DFT results

Crystal & Space group & System & Theory & Formation enthalpy [eV atom⁻¹] \\
\hline
NbVBr$_{2}$Cl$_{4}$ & C2 & - & r2SCAN+U+rVV10 & -1.38 \\
Ti$_{2}$B$_{2}$N & R-3m & - & DFT-PBE & -1.26 \\
SrLaV$_{2}$O$_{6}$ & I-4 & - & r2SCAN+U+rVV10 & -3.14 \\
BaLu2MgO5 & Immm & - & DFT-r2SCAN & -3.41 \\
La$_{5}$Sb$_{2}$As$_{2}$Te & P6$_{3}$/mmc & - & DFT-r2SCAN & -1.73 \\
CaIrN & P2$_{1}$3 & - & DFT-PBE & -0.20 \\
Ba$_{3}$Cd$_{2}$O$_{3}$S$_{2}$ & R3m & - & DFT-r2SCAN & -2.05 \\
Rb$_{3}$AuBrF$_{3}$ & P3m1 & - & DFT-r2SCAN & -2.12 \\
LiPb$_{2}$NbO$_{5}$ & P4mm & - & vdW-DF-cx & -1.95 \\
CaBiI3 & C2/m & - & r2SCAN+rVV10 & -1.22 \\
Bi₂SrZn & I4/mmm, No. 139 & non-spin-polarized & DFT-r2SCAN & -0.53 \\
La2NiPtO6 & R-3 & - & DFT-r2SCAN & -2.37 \\